[r²SCAN+rVV10] tetragonal Cs₂Hg₂I₄Sn (I4/mmm): atomic volume = 40.5 A^3/atom
[r²SCAN] monoclinic S₄Y₃ (C2/m): atomic volume = 24.5 A^3/atom